Computed values

When the point defect Li_{Zn} in Cu2ZnSiTe2S2 (C2) (in the growth that favours it most) is calculated with r2SCAN with HSE06 band edges, the charge-state 0 formation energy (EF at the VB maximum) is 0.78 eV and the charge-state -1 formation energy (EF at the VB maximum) is 0.86 eV.
We ran r2SCAN with HSE06 band edges on the point defect V_{F} in AgBiF4 (P4/mmm) (in the growth that favours it most) and found that its charge-state +1 formation energy (EF at the VB maximum) is -0.62 eV, its charge-state 0 formation energy (EF at the VB maximum) is 2.71 eV and its charge-state -1 formation energy (EF at the VB maximum) is 5.29 eV.